With B3LYP, we obtain for a nitrogen atom occupying an oxygen lattice site (N_O) (5-fold site) in cubic Ca₆TiO₈ in Fm-3m, no. 225 (12.5% N-doped) (remark: doubtful: the cells may be in different spin or electronic states, so their differences needn't come from the stated change) a theoretical widest gap near the Fermi level of 1.887 eV, a theoretical gap between filled and empty levels of 1.887 eV and a largest spin moment on one atom of 0.516 μB.
Calculations on the (110) surface of MgTb in Pm-3m (8.0 Å film) with DFT-PBEsol yield a work function of 3.43 eV.